Task: estimate the DFT-r2SCAN result for NaICl₂ (C2/c) (biaxially strained by -1% in the (001) plane).
Answer: energy relative to the unstrained structure 0.405 meV/atom and mean in-plane stress σ∥ (positive = tensile) -0.218 GPa

Q: What does PET-OMAD-S (machine-learned potential) give for ruthenium monoboride (P6₃/mmc) (remark: without LO-TO splitting)?
A: The maximum zone-center phonon frequency (no LO-TO splitting) is 746 cm-1.

Task: estimate the DFT-PBEsol result for AgZn₂InO₄ (I4̄2m) (-3% [110] uniaxial strain).
Answer: energy relative to the unstrained structure 2.836 meV/atom and axial stress under uniaxial loading (tensile positive) -2.218 GPa

Task: estimate the DFT-r2SCAN result for zinc oxide (P6₃mc) (biaxially strained by +0.5% in the (112̄0) plane).
Answer: frequency of the lowest Γ-point optical mode (negative values denote imaginary frequencies) 30.35 cm-1

Task: estimate the r2SCAN+SOC result for ordered Rb₀.₅Li₀.₅Br (Immm) (+1.5% [100] uniaxial strain).
Answer: calculated E_gap 4.79 eV

Task: estimate the DFT-HSE06 result for Mg₂Hg₂ZnS₅ (R3m) (biaxially strained by -2.25% in the (112̄0) plane) (remark: without LO-TO splitting).
Answer: maximum zone-center phonon frequency (no LO-TO splitting) 404 cm-1

Q: What does DFT-HSE06 give for WMn₂Si (Fm3̄m) (remark: doubtful: it includes the strain energy of another functional's geometry)?
A: The formation enthalpy is 0.45 eV atom⁻¹.

Task: estimate the PBEsol+SOC result for WAl₅ (R32) (+3.6% [11̄00] uniaxial strain, lateral dimensions fixed).
Answer: calculated E_gap 0.00 eV

Q: What does DFT-HSE06 give for SnSi₂Ge₂O₉ (C2)?
A: The calculated E_gap is 4.74 eV.

Q: What does DFT-HSE06 give for Sr₂Au (Fm3̄m) (lattice parameters set to Ba₂Au values)?
A: The D(E) averaged from about 0.2 eV below to about 0.2 eV above EF is 0.691 states/eV per atom and the Fermi velocity averaged over the Fermi surface is 5.205 10⁵ m/s.

Q: What does DFT-PBEsol give for Au₂HgGeTe₄ (I4̄2m) (-0.5% [100] uniaxial strain) (remark: without LO-TO splitting)?
A: The maximum zone-center phonon frequency (no LO-TO splitting) is 202 cm-1.

Q: What does DFT-PBEsol give for Cd₃InGa₂Sb₃S₃ (Cm)?
A: The calculated E_gap is 0.00 eV.